DFT results

When randomly distributed Cl_Mo substitutional defects in cubic Mo (Im-3m) (12.0 per 100 lattice sites) is calculated with GGA-PBEsol (remark: many defects may have changed form on relaxing), the d_min(Cl–Cl) is 2.63 Å, the smallest separation between any chlorine atom and its nearest molybdenum neighbour is 2.31 Å and the d_min(Mo–Mo) is 2.48 Å.
When Sb_3 on W(110)-(2×1)-O (0.5 ML, threefold hollow sites) (lowest heaped or upright form) is calculated with r2SCAN+rVV10, the r_min(Sb-Sb) within the cluster is 2.69 Å, the distance to the nearest surface O atom is 2.38 Å, the net Bader charge of the cluster is 0.30 e, the total Hirshfeld spin moment of the cluster is 0.0 Bohr magnetons and the energy to detach the cluster from the support with its shape held frozen (positive if bound) is 2.25 eV.
When the aqueous wet-etch step in which two HF together break the W-O bond of the WO3 model WO2(OH)-OWO2OH (3 further explicit waters, etchant at 1 mol/L, its parts already together, a path on which the metal first binds the new group) is calculated with ωB97M-V/SMD//B3LYP-D4 (remark: this method missed its lab check; the metal has fewer neighbors than in many solids, so may react far more easily than its film; the metal may hold too few waters; ωB97M-V's barriers on metals are below measured ones; forms with a further bridge, which can be much lower, were left out), the in vacuo electronic energy contribution to the free energy of activation at 25 °C is 26.1 kJ mol⁻¹, the implicit solvation contribution to the free energy barrier at 25 °C is 33.4 kJ mol⁻¹, the ZPE contribution to ΔG‡ at 25 °C is -6.9 kJ mol⁻¹, the thermal enthalpy correction to ΔG‡ (excluding ZPE) at 25 °C is -3.3 kJ mol⁻¹ and the -TΔS term in the Gibbs free energy barrier at 25 °C is 6.0 kJ mol⁻¹.
When AlN(0001) with 1.0 × 10¹⁴ HF/cm² adsorbed on an initial termination of 75% Al–OH and 25% Al–H2O (1.00 nm² cell) is calculated with HSE06//r2SCAN+rVV10 (remark: a rebuilt layer, which a real surface needn't reach; the polar slab has an unscreened field; the starting surface has a lower form), the valence band edge of the top half of the slab, referenced to the vacuum level is -8.03 eV and the lowest empty level of the top half of the slab, measured from vacuum is -2.23 eV.